According to HSE06, Ca substituting for Ba in LiBa2RuO6 in Fm-3m (1 in 8) has a DOS near EF (about ±0.4 eV) of 0.047 states/eV per atom, a spin polarization P close to the Fermi level of 89.32 %, a total spin magnetic moment of the cell of 4 Bohr magnetons and a maximum atom-resolved spin moment of 0.585 Bohr magnetons.
According to PET-OMat-S (machine-learned potential), tetragonal SrLa4 in I4/mmm, #139 has a VRH shear modulus G of 10.08 GPa, a VRH-averaged elastic modulus E of 25.72 GPa, an elastic stiffness c11 of 36.85 GPa, an elastic stiffness c12 of 5.69 GPa, an elastic stiffness c13 of 14.20 GPa and an elastic stiffness c33 of 29.75 GPa.
At the HSE06 level, a N-on-C substitution (NC) in tetragonal TiTaC2 in I41/amd, #141 (substitution level 1/16) (remark: doubtful: it includes the strain energy of another functional's geometry) shows a substitutional energy of -1.23 eV.
At the N12-SX level, monoclinic NiV2Se6 in C2/m, #12 shows a DOS near EF (about ±0.4 eV) of 0.153 states/eV per atom.
According to GGA-PBEsol, hexagonal Y3Rh9Sn3Si2 in P-62m, #189 has a DOS near EF (about ±0.4 eV) of 0.291 states/eV per atom.
According to r²SCAN, neutral interstitial He (He_i) in tetragonal Mn3PtN in P-4m2, #115 (supercell of 40 atoms) has a DOS near EF (about ±0.4 eV) of 0.409 states/eV per atom, a spin polarization P close to the Fermi level of -3.37 %, a total spin magnetic moment of the cell of 1.208 Bohr magnetons and a maximum atom-resolved spin moment of 3.472 Bohr magnetons.
According to SG4, orthorhombic AuSbTe2 in Cmmm, #65 has a DOS near EF (about ±0.4 eV) of 0.486 states/eV per atom.
According to HSE06, a neutral missing Cr atom (VCr) in hexagonal Mo4Cr3 in P6/mmm, #191 (supercell of 28 atoms) has a DOS near EF (about ±0.4 eV) of 0.627 states/eV per atom.
At the r²SCAN level, monoclinic YPd4Zn8 in C2/m, #12 shows a cell length a of 10.21 Å, a lattice parameter b of 8.681 Å and a lattice constant c of 5.413 Å.
According to r²SCAN, HfZrMoO6 in Cm has a maximum atom-resolved spin moment of 1.750 Bohr magnetons and a mixing enthalpy with respect to C2/m Zr2MoO6 and C2/m Hf2MoO6 of 0.617 meV per atom.
According to GGA-PBEsol, trigonal AuCu3Sn2Bi2 (11-20) in P3m1, #156 (8.6 Å thin film) has a DOS near EF (about ±0.2 eV) of 0.451 states/eV per atom.
At the PET-MAD-S 1.6 (machine-learned potential) level, tetragonal CuCd2AlS4 in I-4, #82 shows an elastic stiffness c44 of 35.83 GPa, a Γ-point frequency of the computational cell's topmost phonon branch of 429.6 cm-1, a VRH Poisson's ratio of 0.348, a polycrystalline longitudinal sound velocity of 4.869 km s⁻¹, a shear sound speed (polycrystalline) of 2.352 km s⁻¹ and a Debye characteristic temperature from elastic data of 282.9 K.
According to r²SCAN+D3(BJ)+SOC, tetragonal NbRuIr2 in P4/mmm, #123 has a DOS near EF (about ±0.4 eV) of 0.647 states/eV per atom.
According to SevenNet-0 (machine-learned potential), ScPd4Au3 in I4/mmm has an enthalpy of formation of -0.50 eV atom⁻¹.
According to r²SCAN, a neutral missing Sc atom (VSc) (15-fold site) in hexagonal Sc5Sn3 in P63/mcm, #193 (supercell of 32 atoms) has an average nearest-neighbor outward relaxation at the defect site of 0.003 Å and a largest atomic shift in the host crystal of 0.129 Å.
At the GGA-PBEsol level, a neutral missing Al atom (VAl) (site 3 of 3) in rhombohedral CoAg3Al3 in R3m, #160 (supercell of 28 atoms) (remark: doubtful: the cells may differ in a second way, such as a distortion that only some of them made, so their differences needn't come from the stated change) shows a total spin magnetic moment of the cell of 3.637 Bohr magnetons and a maximum atom-resolved spin moment of 0.974 Bohr magnetons.
According to r²SCAN, LaAu2ZnGa2 in P-3m1 has a DOS near EF (about ±0.2 eV) of 0.433 states/eV per atom.
At the HSE06 level, hexagonal LaPtAs (11-20) in P-6m2, #187 (10.8 Å thin film) shows a calculated bandgap energy of 0.00 eV.
At the r²SCAN+SOC level, monoclinic Sc2PtSn (010) in P21/m, #11 (4.4 Å thin film) (remark: doubtful: it includes the strain energy of another functional's geometry) shows a surface energy σ of 1.31 J/m².
According to BEEF-vdW, a (100) film of Y2RhNiAl (about 8 Å thick (on the ordered crystal's own axes)) has a DOS near EF (about ±0.2 eV) of 0.882 states/eV per atom.
According to TASK, tetragonal Ba2Pt4NiGe3 in P-4m2, #115 has a DOS near EF (about ±0.4 eV) of 0.672 states/eV per atom.
According to r²SCAN, tetragonal ordered PdIn0.5Al0.5 (110) in P4/mmm, #123 (13.0 Å thin film) has a work function of 4.65 eV.
According to HSE06, orthorhombic LaGaSe2 (110) in Cmcm, #63 (8.2 Å thin film) (remark: doubtful) has a calculated minimum vertical band gap of 0.340 eV.
According to GGA-PBEsol, a neutral missing Ga atom (Va_Ga) in tetragonal V2CoGa in P4/mmm, #123 (32-atom supercell, elemental reference states) has a formation energy E_f of 3.30 eV.